Simulation summary

We ran DFT (PBEsol) on orthorhombic Sn2AgTe3 in Immm (uniaxial strain ∥ [010]: +3%) and found that its density of states within about 0.2 eV of the Fermi level is 0.383 states/eV per atom, its energy relative to the unstrained cell is 7.622 meV/atom and its uniaxial stress, positive in tension is 2.735 GPa.

When TaSnPtS6 in Cm is calculated with DFT (r2SCAN), the density of states within about 0.2 eV of the Fermi level is 0.405 states/eV per atom.

We ran HISS on tetragonal In3Mg in I4/mmm and found that its density of states within about 0.2 eV of the Fermi level is 0.349 states/eV per atom and its mean Fermi velocity is 13.71 10⁵ m/s.

We ran HSE12s on cubic PtMoTi2 in Fm-3m and found that its density of states within about 0.2 eV of the Fermi level is 0.189 states/eV per atom and its mean Fermi velocity is 3.919 10⁵ m/s.

We ran SOGGA on orthorhombic Cu2Pd3Ge in Cmmm (-3% strain along the [010] axis, no transverse cell relaxation) and found that its density of states within about 0.2 eV of the Fermi level is 0.247 states/eV per atom, its energy relative to the unstrained cell is 10.71 meV/atom and its uniaxial stress, positive in tension is -8.691 GPa.

We ran DFT (r2SCAN) on orthorhombic AuPtRuV in Pmmm (+3% equibiaxial strain in (100), other strain components zero) (remark: doubtful) and found that its density of states within about 0.2 eV of the Fermi level is 0.788 states/eV per atom, its mean Fermi velocity is 2.955 10⁵ m/s, its spin polarisation near the Fermi level is 80.18 %, its largest spin moment on one atom is 1.907 μB, its energy relative to the unstrained cell is 34.67 meV/atom and its mean in-plane stress, positive in tension is 11.35 GPa.

When rhombohedral SmLiS2 in R-3m ([0001]–[11-20] shear strain: +1.12%) is calculated with DFT (r2SCAN), the density of states within about 0.2 eV of the Fermi level is 0.588 states/eV per atom, the mean Fermi velocity is 0.739 10⁵ m/s, the spin polarisation near the Fermi level is 100 % and the largest spin moment on one atom is 4.946 μB.

When PtNi2Ga in I-4m2 is calculated with r2SCAN+rVV10, the density of states within about 0.2 eV of the Fermi level is 0.980 states/eV per atom, the mean Fermi velocity is 2.615 10⁵ m/s, the spin polarisation near the Fermi level is -69.02 % and the largest spin moment on one atom is 0.562 μB.

When ZrSi2 in P6422 (on the lattice of TaSi2) is calculated with rSCAN, the density of states within about 0.2 eV of the Fermi level is 0.398 states/eV per atom.

We ran DFT (r2SCAN) on cubic SnCoSi in F-43m (cell parameters taken from CoAlSi) and found that its density of states within about 0.2 eV of the Fermi level is 0.321 states/eV per atom, its mean Fermi velocity is 8.264 10⁵ m/s, its largest spin moment on one atom is 0.000 μB, its Drude plasma energy (mean over directions) is 6.618 eV and its resistivity times mean free path, ρλ (mean over directions) is 9.580 10⁻¹⁶ Ω m².

We ran r2SCAN+rVV10 on orthorhombic AlPtTa in Imma and found that its density of states within about 0.2 eV of the Fermi level is 0.511 states/eV per atom.

When Al8In in I4/mmm is calculated with DFT (r2SCAN) (remark: doubtful), the density of states within about 0.2 eV of the Fermi level is 0.357 states/eV per atom.

We ran hybrid DFT (HSE06) on hexagonal ZrSc3 in P-6m2 and found that its density of states within about 0.2 eV of the Fermi level is 1.524 states/eV per atom and its mean Fermi velocity is 2.289 10⁵ m/s.

When orthorhombic MoW2 in Cmcm is calculated with DFT (PBEsol), the density of states within about 0.2 eV of the Fermi level is 0.508 states/eV per atom.

We ran r2SCAN+rVV10 on monoclinic CoMnP4 in P2/m (cell parameters taken from MnRuP4) and found that its density of states within about 0.2 eV of the Fermi level is 0.173 states/eV per atom, its spin polarisation near the Fermi level is -51.13 % and its largest spin moment on one atom is 0.823 μB.

When hexagonal Al3CoLa3Si2 in P-62m is calculated with DFT (PBEsol), the density of states within about 0.2 eV of the Fermi level is 0.457 states/eV per atom, the shear modulus (Hill average) is 50.81 GPa, the Young's modulus (Hill average) is 126.4 GPa, the elastic constant C11 is 122.8 GPa, the elastic constant C12 is 47.00 GPa and the elastic constant C13 is 64.81 GPa.

We ran r2SCAN+rVV10 on monoclinic Ni2FeTe4 in C2/m (+3% equibiaxial strain in (001), other strain components zero) and found that its density of states within about 0.2 eV of the Fermi level is 0.648 states/eV per atom, its spin polarisation near the Fermi level is -24.67 %, its largest spin moment on one atom is 2.852 μB, its energy relative to the unstrained cell is -45.40 meV/atom and its mean in-plane stress, positive in tension is 0.234 GPa.

We ran HLE17 on RuB in P-6m2 and found that its density of states within about 0.2 eV of the Fermi level is 0.315 states/eV per atom and its mean Fermi velocity is 6.286 10⁵ m/s.

We ran r2SCAN+rVV10 on ScAgCuIn in F-43m and found that its density of states within about 0.2 eV of the Fermi level is 0.356 states/eV per atom and its mean Fermi velocity is 6.300 10⁵ m/s.

We ran r2SCAN+SOC on orthorhombic BiCu2Ag in Pmmn (cell parameters taken from InCu2Bi) and found that its density of states within about 0.2 eV of the Fermi level is 0.429 states/eV per atom.

When orthorhombic PbSi3CGe3 in Pmm2 (+2.4% biaxial strain parallel to (100)) is calculated with vdW-DF3-opt2, the density of states within about 0.2 eV of the Fermi level is 0.039 states/eV per atom, the energy relative to the unstrained cell is 12.09 meV/atom and the mean in-plane stress, positive in tension is 3.782 GPa.

We ran r2SCAN+D3(BJ) on tetragonal Cu2NbTi in P4/mmm and found that its density of states within about 0.2 eV of the Fermi level is 0.850 states/eV per atom and its mean Fermi velocity is 4.489 10⁵ m/s.

When orthorhombic AlTa7 in Cmmm (cell parameters taken from V7Al) is calculated with BLYP, the density of states within about 0.2 eV of the Fermi level is 0.657 states/eV per atom.

When WAu2Ag in P4/mmm is calculated with DFT (r2SCAN), the density of states within about 0.2 eV of the Fermi level is 0.533 states/eV per atom, the mean Fermi velocity is 5.303 10⁵ m/s, the Drude plasma energy (mean over directions) is 5.791 eV, the Drude plasma energy (in the basal plane) is 6.484 eV, the Drude plasma energy (along c) is 4.065 eV and the resistivity times mean free path, ρλ (mean over directions) is 10.41 10⁻¹⁶ Ω m².